formula  system  functional  remark  result
the aqueous cleavage of the Si-Si bond of SiH2(NH2)-SiH3 (a cluster model of silicon-rich nitride) by water  3 further explicit waters, in pure water, associative path  PBE0-D3(BJ)/SMD//B3LYP-D4  this method missed its lab check; the change with temperature is unreliable  log₁₀(k_TST/s⁻¹) per bond (pure H₂O, 80 °C) 1.8; log₁₀(k_TST/s⁻¹) per bond (pure H₂O, 160 °C) 2.4
aqueous Si–Si hydrolysis of the silicon model cluster SiH(SiH₃)₂–SiH₃  no extra explicit H2O, [etchant] = 1 M, direct route, no adduct  PBE0-D3(BJ)/SMD//B3LYP-D4  this method missed its lab check; the change with temperature is unreliable  log₁₀(k_TST/s⁻¹) per bond (pure H₂O, 80 °C) -14.6; log₁₀(k_TST/s⁻¹) per bond (pure H₂O, 160 °C) -10.3
aqueous-phase Sn–O bond scission by HF + H₃O⁺ in the SnO₂ model cluster Sn(OH)F₂-OSn(OH)₃  explicit solvation by 3 extra waters, 1 molar etchant in preassociated form, bond from metal to entering group formed first  ωB97M-V/C-PCM//B3LYP-D4  this method missed its lab check; the change with temperature is unreliable; the metal has fewer neighbors than in many solids, so may react far more easily than its film; the metal may hold too few waters; ωB97M-V's barriers on metals are below measured ones; forms with a further bridge, which can be much lower, were left out  log10 of the reaction rate per bond in 1/s from the Eyring equation at 80 °C with the preassociated etchant complex at 1 M 3.8
aqueous Si-B bond cleavage of SiH₂(OH)-BH₃⁻ (boron-doped silicon cluster model) by NH₂O⁻  adduct-free direct pathway, 1 M etchant, 3 added explicit waters  LC-ωPBE-D3(BJ)/SMD//B3LYP-D4  this method missed its lab check; the change with temperature is unreliable; continuum solvation is poor at so high a charge  lg(k/s⁻¹) per bond from Eyring theory at 80 °C and c(etchant) = 1 mol/L -7.5
aqueous cleavage of the Si-O bond of Si(OH)2-O in the ring Si(OH)2O(SiH2O)3 (a cluster model of SiO2) by OH⁻ with N(CH3)4⁺  3 extra explicit H2O, [preassociated etchant] = 1 M, associative mechanism  LC-ωPBE-D3(BJ)/SMD//B3LYP-D4  this method missed its lab check; the change with temperature is unreliable  log10 of the reaction rate per bond in 1/s from the Eyring equation at 80 °C with the preassociated etchant complex at 1 M 4.4
Si-Si bond of the SiGe cluster model Si(OH)₃-Si(SiH₃)(GeH₃)₂ undergoing oxidation by HO₂⁻ in aqueous solution  stepwise oxidation mechanism, 3 additional explicit waters, etchant concentration 1 mol/L  ωB97M-V/C-PCM//B3LYP-D4  this method missed its lab check; the change with temperature is unreliable  lg(k/s⁻¹) per bond from Eyring theory at 80 °C and c(etchant) = 1 mol/L 7.8
aqueous oxidation of the Si-Si bond of SiF3-SiF3 (a cluster model of silicon) by peracetic acid  stepwise oxidation mechanism, 3 additional explicit waters, etchant concentration 1 mol/L  PBE0-D3(BJ)/SMD//B3LYP-D4  this method missed its lab check; the change with temperature is unreliable  lg(k/s⁻¹) per bond from Eyring theory at 80 °C and c(etchant) = 1 mol/L 9.2
aqueous-phase reaction of OH⁻ with SiH₂(SiH₃)-SiH₃ (Si cluster model) that breaks the Si-Si bond  4 additional explicit water molecules, 1 M etchant, associative mechanism  PBE0-D3(BJ)/SMD//B3LYP-D4  this method missed its lab check; the change with temperature is unreliable  lg(k/s⁻¹) per bond from Eyring theory at 80 °C and c(etchant) = 1 mol/L 2.3
scission of the Si–P linkage in SiF₃–PH₂ (cluster representing Si:P) by the OH⁻ anion in water  3 additional explicit water molecules, 1 M etchant, associative mechanism  r²SCAN-D4/SMD//B3LYP-D4  this method missed its lab check; the change with temperature is unreliable  lg(k/s⁻¹) per bond from Eyring theory at 80 °C and c(etchant) = 1 mol/L 5.1
aqueous-phase hydrolysis of the Si-O linkage by water in the Si(OH)₂F-OSiH₃ cluster representing SiO₂  associative mechanism, in pure water, 6 extra water molecules treated explicitly  ωB97M-V/C-PCM//B3LYP-D4  this method missed its lab check; the change with temperature is unreliable  log₁₀(k_TST/s⁻¹) per bond (pure H₂O, 80 °C) 3.0; log₁₀(k_TST/s⁻¹) per bond (pure H₂O, 160 °C) 2.8
wet-chemical Si-H bond oxidation by aqueous H₂O₂ in a Si(SiH₃)₂(OH)-H cluster representing silicon  stepwise oxidation mechanism, 3 additional explicit waters, etchant concentration 1 mol/L  ωB97M-V/SMD//B3LYP-D4  this method missed its lab check  lg(k/s⁻¹) per bond from Eyring theory at 25 °C and c(etchant) = 1 mol/L -9.4; dilute-limit log k at 25 °C (k = second-order Eyring rate constant per bond in M⁻¹ s⁻¹) -9.4
aqueous cleavage of the Si-H bond of SiH-H on an edge of a ten-atom cage cut from silicon and capped with H, as on a (100) face (a cluster model of silicon) by acid hydrolysis with H3O⁺  adduct-free direct pathway, 1 M etchant, 3 added explicit waters  LC-ωPBE-D3(BJ)/SMD//B3LYP-D4  this method missed its lab check; the change with temperature is unreliable; probably too high, as the hydronium must stay beside the bond  lg(k/s⁻¹) per bond from Eyring theory at 80 °C and c(etchant) = 1 mol/L -8.2; lg(k/s⁻¹) per bond from Eyring theory at 160 °C and c(etchant) = 1 mol/L -6.1
aqueous cleavage of the Si-O bond of SiH-O at a corner of the cage Si4O6, whose other corners bear H (a cluster model of hydrogen silsesquioxane) by F⁻  3 additional explicit water molecules, 1 M etchant, associative mechanism  ωB97M-V/C-PCM//B3LYP-D4  this method missed its lab check; rough, as its top isn't a saddle  lg(k/s⁻¹) per bond from Eyring theory at 25 °C and c(etchant) = 1 mol/L 5.3
the aqueous cleavage of the Si-N bond of Si(NH2)3-NH2 (a cluster model of silicon nitride) by H3PO4 with H3O⁺  3 further explicit waters, etchant at 1 mol/L, its parts already together, associative path  r²SCAN-D4/SMD//B3LYP-D4  this method missed its lab check; the change with temperature is unreliable; ωB97M-V's Si-N barriers are far below those from measured etch rates  log10 of the reaction rate per bond in 1/s from the Eyring equation at 80 °C with the preassociated etchant complex at 1 M 4.6; log10 of the reaction rate per bond in 1/s from the Eyring equation at 160 °C with the preassociated etchant complex at 1 M 6.3
the aqueous cleavage of the Si-Ge bond of SiH(GeH3)(SiH3)-GeH3 (a cluster model of SiGe) by OH⁻  3 further explicit waters, etchant at 1 mol/L, associative path  PBE0-D3(BJ)/SMD//B3LYP-D4  this method missed its lab check; the change with temperature is unreliable; ωB97M-V's barriers for Ge and SiGe are far above those from measured etch rates  lg(k/s⁻¹) per bond from Eyring theory at 80 °C and c(etchant) = 1 mol/L 2.9
Si–Si bond cleavage in the silicon cluster model SiH₃-SiH₃ by NH₃ in water  adduct-free direct pathway, 1 M etchant, 3 added explicit waters  ωB97M-V/SMD//B3LYP-D4  this method missed its lab check; the change with temperature is unreliable; rough, as its top isn't a saddle  lg(k/s⁻¹) per bond from Eyring theory at 80 °C and c(etchant) = 1 mol/L -8.9